Calculated properties

compound & space group & system & functional & remark & result \\
\hline
the reaction IrCl(CO)3* + Si* → Ir(CO)3* + SiCl* on Si-terminated IrSi(011) (axes b < a < c) precovered with 7.6 Si per nm² & - & 1.57 nm² cell & rev-vdW-DF2 & this method missed its lab check on clean surfaces' barriers; an adsorbed state may be short-lived; it may split as it lands; the path may rise further; only an estimate, as no saddle converged & activation barrier from the separately adsorbed reactants 0.78 eV \\
otherwise clean Si(001)-(2×1) with one C substituent in the nearest equivalent top site unbonded to the site & - & reaction SiH2Cl* → SiH2* + Cl* (decomposition of an adsorbed fragment; the group's Cl moves to a surface Si atom that is three or more bonds from its site, and its Si atom bonds to a surface Si atom that is two bonds from its site) at the two atoms of one dimer (Si-SiH2Cl and Si-Cl), periodic surface cell, 2.36 nm² & rev-vdW-DF2//r2SCAN+rVV10 & not checked against measurements; a state with two lone dangling bonds may have a lower, spin-polarized form; the reference surface relaxed to a lower form & reaction energy -0.23 eV \\
a free-standing (100) film of 6 cation layers cut from polar orthorhombic (Pca21) Hf0.5Zr0.5O2 & - & polar axis c, Hf and Zr in alternate planes, 1×2 cell, bare, doped with 2 Ga for Hf and 1 O vacancy per 51 Å² cell, dopants in the outermost cation layer at the face with the lower vacuum level before doping & one-shot HSE06 on r2SCAN+rVV10 orbitals and geometries & not checked against measurements; the doped film is only metastable; the k-mesh can miss a band edge & ionisation energy (face with the higher vacuum level before doping) 8.36 eV; ionisation energy (face with the lower vacuum level before doping) 8.42 eV; electron affinity (face with the higher vacuum level before doping) 3.14 eV; electron affinity (face with the lower vacuum level before doping) 3.20 eV; theoretical band gap (counting any surface states) 5.22 eV \\
ZnO with 8.33% cation-site Be doping in the layered-hexagonal (h-BN-type) phase, layers held planar & - & epitaxial constraint: wurtzite-phase (0001), biaxial strain +3%, single quasirandom configuration, Zn44Be4O48 & HSE06 on r2SCAN+rVV10 geometries & not checked against measurements & highest filled level relative to the wurtzite film's (aligned at the anions) 0.09 eV; lowest empty level relative to the wurtzite film's (aligned at the anions) 0.32 eV \\
Si0.5Ge0.5(100) with OH on the Si atom and H on the Ge atom of every dimer, alternating sides along the row & - & band of the Ge-H stretch of GeH bonded to Ge and two Si (one mode per cell) at the reacting site before the step O-H* + MoO2Cl2 → O-MoO2Cl* + HCl, supercell cross-section 1.2 nm² & rev-vdW-DF2 & not checked against measurements; one random arrangement of the alloy & infrared intensity (per cell, field normal to the surface) 25 km/mol \\
isolated Ni adatom on Pt(111) under 1.5% biaxial tensile strain & - & - & RPBE & not checked against measurements & hopping diffusion barrier in the easiest direction 0.215 eV \\
In2O3 (Ia-3) with Ce on 6.25% of the In sites (1.9×10²¹ cm⁻³) & - & periodic array of neutral dopants, site beside 6 O, at the undoped r2SCAN lattice, site symmetry 2, no spin-orbit coupling & r2SCAN meta-GGA & not checked against measurements; another form is close in energy, and other methods may prefer it; dopant states pin the Fermi level, so the carrier count is an estimate & Fermi level above the conduction band edge (undoped host with as many electrons in rigid bands) 1.007 eV; density of states at the Fermi level (undoped host with as many electrons in rigid bands) 1.3e+21 per eV per cm³ \\
Pd_6 cluster on α-cristobalite SiO2(101) (2.4 OSiMe3/nm², 2.4 OH/nm²) & - & energetically preferred 3D or upright adsorption geometry & r2SCAN+rVV10 & may include a change of the surface itself; an atom lies within the surface & shortest Pd-Pd distance within the cluster 2.53 Å; shortest distance to a surface H atom 2.02 Å; net Bader charge on the cluster 0.07 e; net Hirshfeld spin moment on the cluster 1.9 μB; adhesion energy against the free cluster frozen in this shape (positive if bound) 2.65 eV \\
ruthenium monosilicide & Pm-3m & substitutional vanadium on the Ru site, chemical potentials bounded by the elemental phases or spontaneous vacancy formation, competing compounds not considered & PBEsol on r2SCAN geometries & not checked against measurements; the lone guest isn't fully relaxed & solution energy (Ru-rich, V from bulk V) 0.46 eV; solution energy (Si-rich, V from bulk V) -0.46 eV \\
clean (100) surface of germanium with p(2×2) ordering of buckled dimers & - & N atom (bonded to 3 Si, and to Ge of the surface) of intact adsorbed trisilylamine, 0.78 nm⁻² coverage & HSE06 ΔSCF on r2SCAN+rVV10 geometries & not checked against measurements; at best metastable, as a reacted form is lower & core-level N 1s binding-energy shift (relative to N bonded to 3 Si in gaseous SiH3(NSi2H6)) -0.30 eV \\
wurtzite gallium mononitride & - & Cd–vacancy defect pair (Cd_Ga–V_Ga), net spin moment: 0 μB for charge 0, 1 μB for charge -1, metastable defect configuration for charge -1 & HSE06 + one-dimensional multiphonon theory & the same atoms are lower as another defect; depends on where the coupling is taken; such values missed their lab check badly, and real capture can be far faster & direct multiphonon capture cross-section at 300 K (electron capture at charge 0) 3.1e-16 cm²; direct multiphonon capture cross-section at 150 K (electron capture at charge 0) 3.4e-16 cm²; direct multiphonon capture cross-section at 450 K (electron capture at charge 0) 3e-16 cm²; direct multiphonon capture coefficient at 300 K (electron capture at charge 0) 8.2e-09 cm³/s; activation energy of the capture cross-section near 300 K (electron capture at charge 0) 0.00 eV \\
m-hafnium(IV) oxide & - & Lu–vacancy defect pair (Lu_Hf–V_O), O site, CN = 3 (Hf), d_avg = 2.08 Å, M = 0 μB (q = -1), 1 μB (q = -2) & HISS & the pair isn't bound at some charges; the host also self-traps holes; such values missed their lab check & vertical emission energy if radiative (hole capture at charge -2) 5.47 eV \\
amorphous 2:3:1 indium-gallium-zinc oxide & - & O atom (neighbours Ga at 1.82 Å (which has 4 O), Ga at 1.88 Å (4 O), In at 2.23 Å (6 O); 1.76 Å from the defect) at an O vacancy (charge +2; the missing O was bonded to 1 In and 2 Ga; nearest metals Ga at 1.9 Å, Ga at 2.3 Å, In at 2.5 Å, In at 3.0 Å and Ga at 3.2 Å), 1 eV smearing, energy calibration from the experimental ZnO peak position & r2SCAN with a full core hole & not checked against measurements; a learned potential made the glass & peak cross-section of the O K-edge absorption (1st of 3 peaks) 1.37 Mb; peak cross-section of the O K-edge absorption (2nd of 3 peaks) 0.67 Mb; peak cross-section of the O K-edge absorption (3rd of 3 peaks) 0.62 Mb \\
Al dopant at a symmetric tilt grain boundary in bcc Mo (Σ17, boundary plane (530), rotation axis [001]) & - & substitutional (Mo replaced), solute loading 3.46 atoms per nm² & r2SCAN + Landauer transport & this method missed its lab check on pure metals' clean boundaries; may not be converged & specific resistance added to the clean boundary's 0.256 fΩ m²; specific resistance 1.12 fΩ m²; mean electron reflection probability 57.2 %; Landauer conductance per area 0.5127 ×10¹⁵ S/m² \\
MoO2Br2* → MoOBr2* + O* on Si-terminated tetragonal MoSi2(112) with 12.1 O/nm² preadsorbed & - & cell cross-section 1.24 nm^2 & r2SCAN+rVV10//rev-vdW-DF2 & the same calculation in rev-vdW-DF2 missed its lab check on clean surfaces' barriers; the layer has a lower arrangement that the search missed; the surface itself rearranges; may include a further rebuilding of the surface; only an estimate, as no saddle converged; it binds differently on the clean surface & energy of the transition state less that on the clean surface, both relative to the gas 2.21 eV \\
monoclinic zirconium(IV) oxide & P21/c & Sc–Ta defect pair (Sc_Zr–Ta_Zr), charge -1, spin 1/2, about C1 symmetry, nucleus: Sc with 7 O at 2.07 to 2.36 Å, part of the defect, 3.27 Å from the atom with the most spin & HSE06 hybrid DFT & - & net spin on the atom (in its Voronoi cell) 0.001 electrons; net d spin on the atom (in its PAW sphere) 0.001 electrons \\
beta-gallium sesquioxide & - & C–Fe defect pair (C_O–Fe_Ga), charge +1, spin 2, on the Ga site with 6 O at a mean 2.00 Å and the O site with 3 Ga at a mean 1.87 Å, about Cs symmetry, nucleus: O with 3 Ga at 1.83 to 2.08 Å and 1 Fe at 2.10 Å, 2.1 Å from the atom with the most spin, mean of 2 alike & PBEsol on HSE06 geometries & may be spin-contaminated & isotropic ¹⁷O hyperfine coupling a -10.3 MHz; axial ¹⁷O hyperfine coupling b (A∥ = a + 2b) -2.16 MHz; quadrupole coupling eQVzz/h of ¹⁷O -2.57 MHz; net spin on the atom (in its Voronoi cell) 0.053 electrons \\
adsorbate-free cubic-phase TaN(100) with structural distortion & - & surface Ta atom (bonded to 5 N, and to O and C of the adsorbate; 0.6 Å below the adsorbate-free surface's top heavy atom; one of 2 alike) beside intact adsorbed W(CO)6, 0.65 nm⁻² coverage & RPBE ΔSCF on r2SCAN+rVV10 geometries & its lab check passed, but had no case like this; the thin slab distorts; the surface is metastable, as it has a lower form; a lower magnetic state wasn't used; the slab is probably too thin, so it may be 0.4 eV off; its calibration, in a metal, may not carry over & core-level Ta 4f7/2 binding energy (from the Fermi level, calibrated to one measured line) 23.97 eV \\
alpha-aluminum(III) oxide & R-3c & C–Zr defect pair (C_O–Zr_Al), charge state +1 & r2SCAN meta-GGA & such values missed their lab check, which had only other elements & initial-state Al 2p binding-energy shift from the perfect crystal (one atom 2.1 Å from the defect's centre) 0.08 eV; initial-state Al 2p binding-energy shift from the perfect crystal (one atom 2.2 Å from the defect's centre) -0.16 eV; initial-state Al 2p binding-energy shift from the perfect crystal (one atom 2.7 Å from the defect's centre) -0.05 eV; initial-state Al 2p binding-energy shift from the perfect crystal (one atom 3.0 Å from the defect's centre) 0.48 eV \\
Co_Ru at the Σ7 (321)[-111] STGB in CsCl-type RuAl & - & segregant areal density 1.0 nm^-2 & DFT (PBEsol) & the functionals differ on the solute's moment & magnetic moment of the Co solute 0.00 μB \\
gaseous Fe(CO)3(NMe3) & - & name: tricarbonyl(trimethylamine)iron & G0W0@ωB97X-D3(BJ)//ωB97X-D3(BJ) & not checked against measurements & binding energy of occupied level 7 (counted from the highest, with levels of like energy grouped) 11.3 eV; binding energy of occupied level 8 (counted from the highest, with levels of like energy grouped) 13.7 eV; binding energy of occupied level 9 (counted from the highest, with levels of like energy grouped) 13.8 eV; binding energy of occupied level 10 (counted from the highest, with levels of like energy grouped) 13.9 eV; binding energy of occupied level 11 (counted from the highest, with levels of like energy grouped) 13.9 eV; binding energy of occupied level 12 (counted from the highest, with levels of like energy grouped) 14.3 eV \\
amorphous 4:1:1 indium-gallium-zinc oxide & - & O atom (bonded to 4 In; to 3 In without the defect; 3.32 Å from the defect) at an O vacancy holding one H (charge -1; as H on metal; the missing O was bonded to 4 In; nearest metals In at 1.6 Å, In at 2.0 Å, In at 2.3 Å, In at 2.7 Å and In at 3.8 Å) & r2SCAN meta-GGA & such values missed their lab check; a learned potential made the glass; it may ionize in a larger cell; metals trap two of the electrons, and in HSE06 such forms are almost never as stable as charge +1 & quadrupole coupling C_Q of ¹⁷O 2.52 MHz; field-gradient asymmetry η 0.59 \\
amorphous phase of Hf2Si2O5N2 & - & one triplet O2 molecule, at one cell's bottleneck, in a ring of 2 Hf, 4 Si, 2 N and 4 O atoms, centred 1.84 Å from the nearest atom of the undisturbed glass, closest contact O to O 2.32 Å & r2SCAN+rVV10 & not checked against measurements; a learned potential made the glass; the search can miss sites where the gas takes an electron or reacts; for the intact gas, which may also react with the glass & barrier to permeation (highest point of the easiest path through the glass, relative to the free gas) 2.37 eV; zero-point correction to the barrier to permeation 0.06 eV \\
zinc-blende gallium monophosphide & F-43m & substitutional Pd on the Ga site (Pd_Ga), total magnetic moment 1 μB for q = -2 and 0 μB for q = -3 & HISS & such values missed their lab check & emission width at 0 K (hole capture at charge -3) 0.16 eV \\
hafnium zirconate & Pc & La–La defect pair (La_Hf–La_Zr), polar orthorhombic phase, Hf and Zr in alternate (001) planes, charge -1, spin 1/2, about C1 symmetry, nucleus: La with 8 O at 2.21 to 3.02 Å, part of the defect, 4.71 Å from the atom with the most spin & PBEsol on HSE06 geometries & this charge is never the stable one; the defect's images may have set the spin's place; the isotropic part lacks core polarization & isotropic ¹³⁹La hyperfine coupling a 22.8 MHz; axial ¹³⁹La hyperfine coupling b (A∥ = a + 2b) 18.6 MHz \\
surface reaction Al(CH3CH(CH2)CH3)Cl(ads) → AlCl(ads) + CH3CH(CH2)CH3(ads) on aluminum-terminated Ni2Al3(10-11) & - & - & harmonic transition-state theory on rev-vdW-DF2 & this method missed its lab check on barriers; the barrier may be too low, as DFT didn't follow the whole path & log10 of the forward rate constant in s⁻¹ (200 °C) 8.0; log10 of the forward rate constant in s⁻¹ (300 °C) 8.7; log10 of the forward rate constant in s⁻¹ (400 °C) 9.3; log10 of the backward rate constant in s⁻¹ (300 °C, per site at unit coverages) 4.9 \\
gaseous CuI2 & - & name: copper diiodide & binary-encounter-Bethe (BEB) theory on G0W0 levels//ωB97X-D3(BJ) & not checked against measurements & peak total electron-impact ionization cross section 13.6 Å²; electron energy at the peak of the ionization cross section 64 eV \\
anatase TiO2:Lu,Ta (1 Lu and 1 Ta at Ti sites, 16-formula-unit cell) & - & lowest-energy ordering found, zero-stress cell, space group Pm, a and b of the ideal anatase cell chosen so that a ≤ b, single domain at 0 K under fixed strain & DFT-LDA & the same calculation in r2SCAN+rVV10 missed its lab check & permittivity between fields of ±1 MV/cm (along b) 63.2; polarization induced by 1 MV/cm (along b) 5.51 μC/cm²; energy density stored at 1 MV/cm (along b) 2.69 J/cm³ \\
MgZnO2 & Pmc21 & Hf on Mg's site, an ordered alloy, with the pure elements as reservoirs & rev-vdW-DF2 with HSE06 band edges & not checked against measurements & formation energy with Fermi level in mid gap -2.44 eV; most stable charge with Fermi level in mid gap 2 e \\
reaction CoCp(CO)2* → Co(cyclo[CCHCHCHCH])(CO)2* + H* on Co/Si-terminated CoSi(100) precovered with 5.1 I per nm² & - & cell cross-section 1.56 nm^2 & RPBE//rev-vdW-DF2 & the barrier may be too high, as the path starts above the reactants' lowest state; the reactant is unbound in this method, so this means little & activation barrier from the adsorbed reactant 0.87 eV \\
SiH3Cl(a) → SiH2Cl(a) + H(a) on Si-terminated TaSi2(10-12) predosed to a coverage of 7.9 Br atoms/nm² & - & cell cross-section 1.53 nm^2 & harmonic transition-state theory on optB88-vdW//rev-vdW-DF2 & the same calculation in rev-vdW-DF2 missed its lab check on clean surfaces' barriers; the layer has a lower arrangement that the search missed; the surface itself rearranges; may include a further rebuilding of the surface & log10 of the reaction probability per collision from the gas (300 °C, if the layer doesn't block it) -12.5 \\
free-standing monolayer 1H-MoS2 with a vacancy of one Mo and all its six S neighbours & - & 74-atom sheet supercell & RPBE-D3(0) on r2SCAN+rVV10 geometries & - & net spin moment 6 μB \\